Simulation summary

| Formula | Space group | Functional | Result |
|---|---|---|---|
| Ta5GeSi2 | I4/mcm | r²SCAN | mean atoms-in-molecules (AIM) charge on Ta 0.77 e; mean atoms-in-molecules (AIM) charge on Ge -1.32 e; mean atoms-in-molecules (AIM) charge on Si -1.26 e |
| monoclinic C10H12N2O5 | P2_1 | r2SCAN+rVV10 | E above hull 240 meV atom⁻¹; cohesive energy per atom 4.82 eV per atom; density ρ 1.62 g/cc |